Simulation summary

The (Al_Si–Al_Si) defect complex in 4H-carborundum [P63mc, no. 186] (lowest formation energy configuration for each q) was studied in DFT-r2SCAN (remark: the spin is unsure; its two charges lie on unlike sites or axes; not checked against measurements), where its (0/-1) defect level above the top of the valence band equals 0.20 eV, its pressure coefficient of ε(0/-1) − EV equals 1 meV/GPa and its pressure coefficient of the energy separation from the (0/-1) level up to the CBM equals 2 meV/GPa.